Computed values

rhombohedral perovskite LaAlO<sub>3</sub>, V<sub>La</sub>-V<sub>O</sub> pair, in its lowest form at each charge
functional: HSEsol
remark: rough, as the host's stress is far from linear; the supercell may bias an open shell's anisotropy; not checked against measurements
rate of change of formation energy with (001) in-plane biaxial tensile strain at charge 0: 38 meV/%
strain sensitivity of the defect formation energy under [100] uniaxial tensile stress, signed minimum over orientations (q = 0): -18 meV/%
rate of change of the formation energy with uniaxial-stress tensile strain along [100], q = 0, highest value over orientations: 54 meV/%

beta-Ga2O3 (C2/m), Mn on Ga's site, in its lowest form at each charge
functional: r2SCAN
remark: the supercell may bias an open shell's anisotropy; not checked against measurements
rate of change of formation energy with (001) in-plane biaxial tensile strain at charge 0: -20 meV/%
strain derivative of the defect formation energy under uniaxial tension along [100], charge state 0: 21 meV/%

zircon-type HfSiO<sub>4</sub>, point defect La<sub>Hf</sub>, in its lowest form at each charge
functional: HSEsol
remark: the supercell may bias an open shell's anisotropy; not checked against measurements
dE_f/dε_∥ ((001) biaxial strain, tension positive, charge state +1, E<sub>F</sub> = E<sub>VBM</sub>): -288 meV/%
minimum ∂E<sub>form</sub>/∂ε over orientations, uniaxial tension along [100] with lateral relaxation, charge state +1, Fermi level at E<sub>v</sub>: -138 meV/%
upper limit over orientations of the formation energy vs. tensile strain slope, uniaxial stress along [100], charge +1, Fermi energy at the valence band edge: -134 meV/%

monoclinic ZrO2 (P21/c), Ti on Zr's site, in its lowest form at each charge
functional: r2SCAN
remark: the supercell may bias an open shell's anisotropy; not checked against measurements
dE_f/dε_∥ ((001) biaxial strain, tension positive, charge state -2, E<sub>F</sub> = E<sub>VBM</sub>): -68 meV/%
strain derivative of the defect formation energy under uniaxial tension along [100], charge state -2, Fermi level at the VBM: -90 meV/%

Ga1 In1 O4 Zn1 (P2/m, no. 10), Si<sub>Ga</sub>-Zn<sub>Ga</sub> pair, with its cations ordered, in its lowest form at each charge
functional: HSEsol
remark: the supercell may bias an open shell's anisotropy; not checked against measurements
dE_f/dε_∥ ((001) biaxial strain, tension positive, charge state +1, E<sub>F</sub> = E<sub>VBM</sub>): 114 meV/%
strain derivative of the defect formation energy under uniaxial tension along [100], charge state +1, Fermi level at the VBM: 40 meV/%

HfZrO4 (Pc), Ag on Hf's site, an ordered alloy, in its lowest form at each charge
functional: DD-r2SCAN
remark: the supercell may bias an open shell's anisotropy; not checked against measurements
dE_f/dε_∥ ((001) biaxial strain, tension positive, charge state -2, E<sub>F</sub> = E<sub>VBM</sub>): -62 meV/%
strain derivative of the defect formation energy under uniaxial tension along [100], charge state -2, Fermi level at the VBM: 7 meV/%

MgO (Fm-3m), Li on Mg's site, in its lowest form at each charge
functional: HSEsol
remark: the supercell may bias an open shell's anisotropy; not checked against measurements
dE_f/dε_∥ ((001) biaxial strain, tension positive, charge state +1, E<sub>F</sub> = E<sub>VBM</sub>): -19 meV/%
minimum ∂E<sub>form</sub>/∂ε over orientations, uniaxial tension along [110] with lateral relaxation, charge state +1, Fermi level at E<sub>v</sub>: -29 meV/%
upper limit over orientations of the formation energy vs. tensile strain slope, uniaxial stress along [110], charge +1, Fermi energy at the valence band edge: 11 meV/%

rutile SnO<sub>2</sub>, F<sub>O</sub>-N<sub>O</sub> pair, in its lowest form at each charge
functional: DD-r2SCAN
remark: the supercell may bias an open shell's anisotropy; not checked against measurements
dE_f/dε_∥ ((001) biaxial strain, tension positive, charge state +1, E<sub>F</sub> = E<sub>VBM</sub>): -41 meV/%
strain derivative of the defect formation energy under uniaxial tension along [100], charge state +1, Fermi level at the VBM: -8 meV/%

β-Si3N4 (P63/m), interstitial Ti, in its lowest form at each charge
functional: HSE06
remark: the supercell may bias an open shell's anisotropy; not checked against measurements
dE_f/dε_∥ ((001) biaxial strain, tension positive, charge state +2, E<sub>F</sub> = E<sub>VBM</sub>): -110 meV/%
strain derivative of the defect formation energy under uniaxial tension along [100], charge state +2, Fermi level at the VBM: -32 meV/%

B4 ZnO, Li<sub>Zn</sub>-V<sub>Zn</sub> pair, in its lowest form at each charge
functional: HSE06
remark: the pair may not be bound; not checked against measurements
dE_f/dε_∥ ((001) biaxial strain, tension positive, charge state -3, E<sub>F</sub> = E<sub>VBM</sub>): -19 meV/%
strain derivative of the defect formation energy under uniaxial tension along [100], charge state -3, Fermi level at the VBM: -5 meV/%

monoclinic HfO<sub>2</sub>, point defect Ru<sub>i</sub>, in its lowest form at each charge
functional: r2SCAN
remark: the spin is unsure; the supercell may bias an open shell's anisotropy; not checked against measurements
dE_f/dε_∥ ((001) biaxial strain, tension positive, charge state +2, E<sub>F</sub> = E<sub>VBM</sub>): -167 meV/%
strain derivative of the defect formation energy under uniaxial tension along [100], charge state +2, Fermi level at the VBM: -40 meV/%

sinoite (Si<sub>2</sub>N<sub>2</sub>O), point defect C<sub>N</sub>, in its lowest form at each charge
functional: r2SCAN
remark: the supercell may bias an open shell's anisotropy; not checked against measurements
rate of change of formation energy with (001) in-plane biaxial tensile strain at charge 0: -50 meV/%
strain derivative of the defect formation energy under uniaxial tension along [100], charge state 0: -8 meV/%

theta-Al<sub>2</sub>O<sub>3</sub>, N<sub>O</sub>-V<sub>Al</sub> pair, in its lowest form at each charge
functional: DD-r2SCAN
remark: the supercell may bias an open shell's anisotropy; not checked against measurements
dE_f/dε_∥ ((001) biaxial strain, tension positive, charge state +1, E<sub>F</sub> = E<sub>VBM</sub>): 104 meV/%
strain derivative of the defect formation energy under uniaxial tension along [100], charge state +1, Fermi level at the VBM: 44 meV/%

hexagonal La<sub>2</sub>O<sub>3</sub>, point defect Fe<sub>La</sub>, in its lowest form at each charge
functional: HSE06
remark: the supercell may bias an open shell's anisotropy; not checked against measurements
dE_f/dε_∥ ((001) biaxial strain, tension positive, charge state +1, E<sub>F</sub> = E<sub>VBM</sub>): 142 meV/%
minimum ∂E<sub>form</sub>/∂ε over orientations, uniaxial tension along [100] with lateral relaxation, charge state +1, Fermi level at E<sub>v</sub>: -9 meV/%
upper limit over orientations of the formation energy vs. tensile strain slope, uniaxial stress along [100], charge +1, Fermi energy at the valence band edge: 40 meV/%

c-In<sub>2</sub>O<sub>3</sub>, point defect Mn<sub>In</sub>, in its lowest form at each charge
functional: HSE06
remark: the supercell may bias an open shell's anisotropy; not checked against measurements
dE_f/dε_∥ ((001) biaxial strain, tension positive, charge state +1, E<sub>F</sub> = E<sub>VBM</sub>): 117 meV/%
minimum ∂E<sub>form</sub>/∂ε over orientations, uniaxial tension along [110] with lateral relaxation, charge state +1, Fermi level at E<sub>v</sub>: 23 meV/%
upper limit over orientations of the formation energy vs. tensile strain slope, uniaxial stress along [110], charge +1, Fermi energy at the valence band edge: 56 meV/%

argutite (GeO<sub>2</sub>), point defect Ni<sub>Ge</sub>, in its lowest form at each charge
functional: DD-r2SCAN
remark: the supercell may bias an open shell's anisotropy; not checked against measurements
dE_f/dε_∥ ((001) biaxial strain, tension positive, charge state -2, E<sub>F</sub> = E<sub>VBM</sub>): -142 meV/%
strain derivative of the defect formation energy under uniaxial tension along [100], charge state -2, Fermi level at the VBM: -37 meV/%